[Cu(NH$_{2}$OH)$_{3}$(H$_{2}$O)$_{3}$]²⁺/[Cu(NH$_{2}$OH)$_{3}$]⁺ + 3 H$_{2}$O couple in water, ligand, in any protonation state: hydroxylamine by ωB97M-V/C-PCM//B3LYP-D4 with no outer waters and a literature proton hydration energy (remark: the same calculation in ωB97M-V/SMD missed its lab check) => standard reduction potential E° versus the standard hydrogen electrode 0.72 V
hexagonal hafnium diboride (No. 191), AlB2-type structure, in tension along [0001], other stresses relaxed by r²SCAN => strain energy at 1% tensile strain 1.3 meV/atom, strain energy at 2.5% tensile strain 7.8 meV/atom, strain energy at 5% tensile strain 30.2 meV/atom, strain energy at 7.5% tensile strain 65.3 meV/atom, strain energy at 10% tensile strain 111.5 meV/atom, strain energy at 12.5% tensile strain 167.0 meV/atom
wurtzite AlN (P63mc), Sc on Al's site next to interstitial H, charge 0, spin 1/2, about Cs symmetry, nucleus: Al with 4 N at 1.88 to 1.90 Å, 3.95 Å from the atom with the most spin, mean of 2 alike by HSE (remark: this charge is never the stable one) => aluminum-27 nuclear quadrupole coupling eQV_zz/h 1.66 MHz, asymmetry parameter η 0.54, local spin population from Voronoi analysis 0.011 electrons, s-orbital spin population in the atom's PAW sphere 0.003 electrons, site-projected net spin of p character (PAW sphere) 0.006 electrons, N$_{d}$↑ − N$_{d}$↓ in the atom's PAW sphere 0.002 electrons
monoclinic hafnium oxide (No. 14), defect pair of Nb at the Hf position and Lu at the Hf position, charge +1, spin 1/2, about C1 symmetry, nucleus: Hf with 7 O at 2.06 to 2.18 Å, 2.16 Å from the atom with the most spin by PBEsol on HSE06 geometries (remark: the isotropic part lacks core polarization) => isotropic component of the ¹⁷⁷Hf hyperfine tensor -11.8 MHz, ¹⁷⁷Hf anisotropic hyperfine parameter b (A∥ = a + 2b) -0.31 MHz